LDA predicts that a tetragonal intermetallic Co2AgAl3(110) slab (P4/mmm) (thickness t = 8.0 Å) has a density of states within about 0.2 eV of the Fermi level of 0.560 states/eV per atom.
r2SCAN gives a tetragonal intermetallic InAl8(001) slab (I4/mmm) (thickness t = 6.0 Å) (remark: doubtful) a density of states within about 0.2 eV of the Fermi level of 0.482 states/eV per atom.
r2SCAN gives a tetragonal intermetallic Fe3Al5(110) slab (P4/mmm) (thickness t = 4.1 Å) a density of states within about 0.2 eV of the Fermi level of 0.456 states/eV per atom, a spin polarisation near the Fermi level of -47.77 % and a largest spin moment on one atom of 2.506 μB.
r2SCAN gives a hexagonal intermetallic YPt2Sn(10-10) slab (P63/mmc) (thickness t = 3.9 Å) a density of states within about 0.2 eV of the Fermi level of 0.647 states/eV per atom.
BEEF-vdW gives an orthorhombic lanthanum iron silicide LaFeSi2(100) slab (Cmcm) (thickness t = 6.2 Å) a density of states within about 0.2 eV of the Fermi level of 0.614 states/eV per atom, a spin polarisation near the Fermi level of -8.97 % and a largest spin moment on one atom of 2.085 μB.
BEEF-vdW gives Sc4Pt2Ag (R-3m) a density of states within about 0.2 eV of the Fermi level of 0.860 states/eV per atom.
PBEsol predicts that the (101) surface of Y3Pt2Ni (P4/mmm) (13.0 Å film) has a density of states within about 0.2 eV of the Fermi level of 0.708 states/eV per atom.
HSE06 gives an orthorhombic scandium zinc nitride Sc2ZnN(001) slab (Cmcm) (thickness t = 13.3 Å) a density of states within about 0.2 eV of the Fermi level of 0.475 states/eV per atom.
HISS predicts that a tetragonal scandium ruthenium phosphide ScRu2P2(100) slab (I4/mmm) (thickness t = 4.0 Å) has a density of states within about 0.2 eV of the Fermi level of 0.581 states/eV per atom.
r2SCAN+SOC gives the (0001) surface of Rh2Pt (P-3m1) (6.6 Å film) a density of states within about 0.2 eV of the Fermi level of 1.799 states/eV per atom.
PBEsol predicts that the (010) surface of YRuSi (Pnma) (6.4 Å film) has a density of states within about 0.2 eV of the Fermi level of 0.782 states/eV per atom.
HSE06 gives hexagonal hafnium oxide Hf3O (P6322) a density of states within about 0.2 eV of the Fermi level of 0.385 states/eV per atom.
HSE06 gives a hexagonal intermetallic NiCu3(11-20) slab (P-6m2) (thickness t = 5.0 Å) (remark: doubtful: the cells may be in different spin or electronic states, so their differences needn't come from the stated change) a density of states within about 0.2 eV of the Fermi level of 0.324 states/eV per atom, a spin polarisation near the Fermi level of 8.77 % and a largest spin moment on one atom of 1.054 μB.
PBEsol predicts that a trigonal C4Mo2SiTi(11-20) slab (P3m1) (thickness t = 6.6 Å) has a density of states within about 0.2 eV of the Fermi level of 0.366 states/eV per atom.
r2SCAN predicts that a trigonal intermetallic HfPdNiAl(11-20) slab (P-3m1) (thickness t = 10.4 Å) has a density of states within about 0.2 eV of the Fermi level of 0.577 states/eV per atom.
r2SCAN-L predicts that a nanosheet of monoclinic Nb2PdS2Se4 (C2/m) (2L) has a density of states within about 0.2 eV of the Fermi level of 0.163 states/eV per atom.